Simulation summary

rhombohedral As2Te2S (R-3m, rhombohedral) | r2SCAN+rVV10 | phonon free energy Fph(50 K) 21 meV atom⁻¹ | phonon free energy Fph(100 K) 15 meV atom⁻¹ | phonon free energy Fph(200 K) -12 meV atom⁻¹ | phonon free energy Fph(298 K) -50 meV atom⁻¹ | phonon free energy Fph(600 K) -212 meV atom⁻¹ | phonon free energy Fph(1000 K) -485 meV atom⁻¹
rhombohedral Ca3NiTiO6 (R-3c, rhombohedral) | r2SCAN+U | phonon free energy Fph(50 K) 59 meV atom⁻¹ | phonon free energy Fph(100 K) 57 meV atom⁻¹ | phonon free energy Fph(200 K) 48 meV atom⁻¹ | phonon free energy Fph(298 K) 31 meV atom⁻¹ | phonon free energy Fph(600 K) -60 meV atom⁻¹ | phonon free energy Fph(1000 K) -237 meV atom⁻¹